DFT results

Q: What does TASK give for an O vacancy with added 2 H near the interface of Hf0.5Zr0.5O2/SiO2 on Si(001) (0.1 Å into the amorphous SiO2 from interface 2, the first interface of SiO2 with Hf0.5Zr0.5O2) (remark: one site in one model; shallow levels aren't counted)?
A: The stable charge across the gap of Si is 0.00 e.

Q: What does r2SCAN give for an O vacancy near the interface of SiO2-on-Si(001) (structure model 3) (2-coordinated site (all Si) in amorphous SiO2, 4.2 Å away from interface 1) (remark: one site in one model; shallow levels aren't counted)?
A: The stable charge across the gap of Si is 0.00 e.